{"compound": "W_Se in free-standing monolayer 2H-WSe₂ under 2% biaxial compressive strain", "method": "HSE06", "remark": "the same atoms are lower as another defect; not checked against measurements", "formation energy when neutral (from bcc W and solid Se) [eV]": 6.25, "neutral defect formation energy (W-rich) [eV]": 5.30, "neutral defect formation energy (Se-rich) [eV]": 8.16}
{"compound": "α-quartz SiO2", "space_group": "P3221", "system": "B on Si's site, net spin 1 μB at charge 0 and 0 μB at charge -1", "method": "HSE06", "ΔQ (0/-1) [amu^½ Å]": 4.40, "peak atomic displacement for the 0/-1 charge-state pair [angstrom]": 0.63}
{"compound": "SiCl3F adsorbed on Co/Si-terminated CoSi(100)", "method": "rev-vdW-DF2", "remark": "this method missed its lab check on binding energies", "Gibbs free energy change on adsorption (harmonic) at 200 °C and 10 Pa [eV]": 0.65, "Gibbs free energy change on adsorption (harmonic) at 300 °C and 10 Pa [eV]": 0.89, "Gibbs free energy change on adsorption (harmonic) at 400 °C and 10 Pa [eV]": 1.14}
{"compound": "NiSi", "space_group": "Pnma", "system": "He trapped at a vacancy of Ni, He next to 6 Si and 4 Ni", "method": "r²SCAN", "He Bader charge [e]": -0.13, "Bader atomic volume of helium [Å^3]": 4.7}
{"compound": "bare (110) face of molybdenum", "system": "reaction AlEt3 → AlEt2* + Et* (AlEt3 = triethylaluminium) at a full inhibitor layer of aniline (bound by aniline → C6H6N* + ½ H2; 2.6 per nm²), less one molecule per cell,, 1.54 nm² cell", "method": "rev-vdW-DF2//r2SCAN+rVV10", "remark": "not checked against measurements", "adsorbed-product state energy with respect to the isolated reactants [eV]": -1.77}
{"compound": "a-In-Ga-O (cation ratio In:Ga = 1:2)", "system": "O atom (bonded to 1 In and 2 Ga; 3.87 Å from the defect) at an O vacancy (charge +2; the missing O was bonded to 1 In and 2 Ga; nearest metals In at 1.9 Å, Ga at 2.0 Å, Ga at 2.1 Å, In at 3.3 Å and In at 3.4 Å)", "method": "r²SCAN", "remark": "not checked against measurements; a learned potential made the glass; includes a lasting rearrangement of the glass; without the cell's charged background, about 0.2 eV higher per unit of positive charge; with the core hole its sign may differ", "O 1s BE shift (initial state only) vs. mean O BE of the defect-free film [eV]": 0.47, "O 1s BE shift (initial state only, same atom, defective minus pristine) [eV]": 0.05}
{"compound": "GaN(0001) with H background coverage around the reaction site", "system": "reaction NH3(g) + CH3* → NH2* + CH4(g) (exchange with a surface group; the molecule's H atom bonds to the surface group's C atom, and the rest of the molecule stays on the surface) at a surface In atom next to Ga, H on three top atoms in four, a neighbouring Ga bears H, 1.05 nm² cell", "method": "r2SCAN+rVV10", "R(H-C) in the transition-state geometry, new bond [angstrom]": 1.29, "d(N–H) at the TS (bond cleaved) [angstrom]": 1.54, "d(In–C) at the TS (bond cleaved) [angstrom]": 2.38, "lower bound on ν_imag at the transition state [cm⁻¹]": 957}
{"compound": "clean monoclinic HfO₂(1̄11) slab", "system": "S atom (bonded to 2 H, and to Hf of the surface; donating an H bond to O) of intact adsorbed H2S, coverage 0.76 per nm²", "method": "PBEsol ΔSCF on r2SCAN+rVV10 geometries", "remark": "its lab check passed, but had no case like this; at best metastable, as a reacted form is lower", "S 2p3/2 XPS peak position on a binding-energy scale zeroed at the adsorbate-free surface's vacuum level and calibrated with one measured line [eV]": 168.78}
{"compound": "CH₃CHOH* → CH₃CHO* + H* on Ru(0001)", "method": "RPBE//rev-vdW-DF2", "forward barrier Ea,fwd, referenced to the adsorbed reactant [eV]": 0.77}
{"compound": "an O vacancy near the interface of amorphous Al2O3 on amorphous In3GaZn2O8", "system": "0.1 Å into the amorphous In3GaZn2O8 from interface 1, at a site bonded to 1 Al + 1 Ga + 1 In", "method": "HSE06", "remark": "one site in one model", "total spin magnetisation in charge state 0 [μB]": 0.00, "smallest Ga-In spacing across the vacancy for defect charge 0 [angstrom]": 2.71}
{"compound": "interstitial H at the Σ3 (112)[1-10] symmetric tilt grain boundary in CsCl-type RhAl", "system": "one solute atom per 0.87 nm²", "method": "RPBE", "remark": "not checked against measurements", "Δ(2γ_int) per solute atom in the Rice-Wang model, solute at its most stable site on either fracture surface (negative = embrittling) [eV]": -0.67}
{"compound": "Al(CH₃)₃(ads) + TiF₄(ads) → Al(CH₃)₃F(ads) + TiF₃(ads) on Al-terminated γ-TiAl(110)", "method": "rev-vdW-DF2", "remark": "this method puts whole depositions too far uphill", "ΔE_rxn (species adsorbed separately) [eV]": 0.76}